In5 Sn4 Sr2 in C2/m by r2SCAN → ε_2^inter(0.5 eV) 98, ε_2^inter(0.75 eV) 69, ε_2^inter(1 eV) 53, ε_2^inter(1.25 eV) 42, ε_2^inter(1.5 eV) 33, ε_2^inter(2 eV) 26
Ni2TiGe in P63/mmc by r2SCAN → ε_2^inter(3 eV) 24, ε_2^inter(5 eV) 9.2
Zr5TiIn4 in P4/mmm by r2SCAN → ε_2^inter(3 eV) 16, ε_2^inter(5 eV) 10
Pd2 Sc3 Zn9 in Immm by r2SCAN → ε_2^inter(3 eV) 7.8, ε_2^inter(5 eV) 8.3
As5 Se8 in F-43m by r²SCAN+rVV10 → ε_2^inter(0.5 eV) 0.01, ε_2^inter(0.75 eV) 1.3, ε_2^inter(1 eV) 11, ε_2^inter(1.25 eV) 7.4, ε_2^inter(1.5 eV) 11, ε_2^inter(2 eV) 10
Cu1 Ga3 Ni4 in P4/mmm by r2SCAN → ε_2^inter(3 eV) 7.2, ε_2^inter(5 eV) 12
Al3 Hf1 Ni1 in Pnma by r2SCAN → ε_2^inter(0.5 eV) 59, ε_2^inter(0.75 eV) 36, ε_2^inter(1 eV) 28, ε_2^inter(1.25 eV) 30, ε_2^inter(1.5 eV) 27, ε_2^inter(2 eV) 22
Ge1 La1 Pd2 Pt1 in I4mm by r2SCAN → ε_2^inter(0.5 eV) 71, ε_2^inter(0.75 eV) 45, ε_2^inter(1 eV) 33, ε_2^inter(1.25 eV) 29, ε_2^inter(1.5 eV) 22, ε_2^inter(2 eV) 17
PtZn5 in C2/m by r2SCAN → ε_2^inter(0.5 eV) 46, ε_2^inter(0.75 eV) 41, ε_2^inter(1 eV) 32, ε_2^inter(1.25 eV) 27, ε_2^inter(1.5 eV) 27, ε_2^inter(2 eV) 22
Al2 Cu2 Pd1 Pt1 Zr2 in P-4m2 by r2SCAN → ε_2^inter(0.5 eV) 2.6, ε_2^inter(0.75 eV) 12, ε_2^inter(1 eV) 43, ε_2^inter(1.25 eV) 34, ε_2^inter(1.5 eV) 27, ε_2^inter(2 eV) 13
Hf4 Rh7 Sn6 in Im-3m by r2SCAN → ε_2^inter(0.5 eV) 12, ε_2^inter(0.75 eV) 32, ε_2^inter(1 eV) 28, ε_2^inter(1.25 eV) 20, ε_2^inter(1.5 eV) 34, ε_2^inter(2 eV) 29
Sr2Bi3 in Immm by r²SCAN+rVV10 → ε_2^inter(0.5 eV) 2.8, ε_2^inter(0.75 eV) 4.9, ε_2^inter(1 eV) 7.7, ε_2^inter(1.25 eV) 9.2, ε_2^inter(1.5 eV) 10, ε_2^inter(2 eV) 15
Ag2 In1 La3 in P4/mmm by r2SCAN → ε_2^inter(3 eV) 8.9, ε_2^inter(5 eV) 5.4
Cu3 N1 Ta3 in Fd-3m by r2SCAN → ε_2^inter(0.5 eV) 72, ε_2^inter(0.75 eV) 77, ε_2^inter(1 eV) 44, ε_2^inter(1.25 eV) 31, ε_2^inter(1.5 eV) 20, ε_2^inter(2 eV) 18
La6CoIrSn2 in C2/m by r2SCAN → ε_2^inter(3 eV) 14, ε_2^inter(5 eV) 7.0
Pu1 Sb1 Sn2 in P4/mmm by r²SCAN+rVV10 → ε_2^inter(0.5 eV) 84, ε_2^inter(0.75 eV) 62, ε_2^inter(1 eV) 57, ε_2^inter(1.25 eV) 50, ε_2^inter(1.5 eV) 45, ε_2^inter(2 eV) 25